First-principles data

r²SCAN + harmonic transition-state theory gives a regular O site near the HfO2/Si(001) interface (1.2 Å into the amorphous HfO2 from interface 2, the lower (001) face of Si against HfO2, total charge +1, reaction: H in a bond of the channel → H on the interface's O) (remark: one path at one site in one model; only H's modes are counted; no tunnelling; not checked against measurements) a kinetic isotope effect on the reverse rate, hydrogen over deuterium (at 125 °C) of 5.3 and a kinetic isotope effect on the reverse rate, hydrogen over deuterium (at 400 °C) of 2.8.

r²SCAN + harmonic transition-state theory predicts that threefold-coordinated Si with back bonds to one Ge, one O and one Si near the interface of HfO2/SiO2 on Si-strained Si0.75Ge0.25(001) (0.6 Å into the Si0.75Ge0.25 from interface 1, the upper (001) face of Si0.75Ge0.25 against SiO2, total charge -1, reaction: Si-H → bare Si + H in a nearby bond) (remark: one path at one site in one model; the bonds that change differ from those named; only H's modes are counted; no tunnelling; the same calculation in HSE06 missed its lab check) has a kinetic isotope effect on the reverse rate, hydrogen over deuterium (at 125 °C) of 2.6 and a kinetic isotope effect on the reverse rate, hydrogen over deuterium (at 400 °C) of 1.9.

r²SCAN + harmonic transition-state theory gives an O-vacancy center near the interface of a nitrided SiO2 gate dielectric on polar-oriented 4H-SiC (0.6 Å into the amorphous SiO2 from interface 2, the C face, (000-1), of 4H-SiC against nitrided SiO2, total charge 0, reaction: Si-C + H2 → Si-H + H-C) (remark: one path at one site in one model; may include a change elsewhere in the stack; only H's modes are counted; no tunnelling; not checked against measurements) a kinetic isotope effect on the reverse rate, hydrogen over deuterium (at 125 °C) of 3.1 and a kinetic isotope effect on the reverse rate, hydrogen over deuterium (at 400 °C) of 2.1.